Calculated properties

Crystal & Case & Theory & Remark & Spread (standard deviation) of initial-state 1s core-level shifts among nitrogen atoms [eV] \\
\hline
Si₃N₄/Al₀.₂₅Ga₀.₇₅N (polar faces) & mean line of the regular N atoms inside the amorphous Si3N4 in a stack & PBEsol on HSE06 geometries & one small model of the interface & 0.32 \\